Calculated properties

formula & method & remark & static dielectric constant \\
\hline
amorphous Al$_{2}$O$_{3}$–MgO–P$_{2}$O$_{5}$–SiO$_{2}$ (48.8 mol% Al$_{2}$O$_{3}$, 27.2 mol% MgO, 11.2 mol% P$_{2}$O$_{5}$, 12.8 mol% SiO$_{2}$) & r2SCAN & a learned potential made the glass & 7.60 \\
amorphous ZnO–In$_{2}$O$_{3}$ (81 mol% ZnO, 19 mol% In$_{2}$O$_{3}$) & r2SCAN & a learned potential made the glass & 13.8 \\
amorphous HfO$_{2}$–Al$_{2}$O$_{3}$–TiO$_{2}$ (69.4 mol% HfO$_{2}$, 17.6 mol% Al$_{2}$O$_{3}$, 12.9 mol% TiO$_{2}$) & r2SCAN & a learned potential made the glass & 16.1 \\
amorphous Zr$_{0.85}$Hf$_{0.15}$O$_{1.15}$N$_{0.57}$ & r2SCAN & a learned potential made the glass & 27.0 \\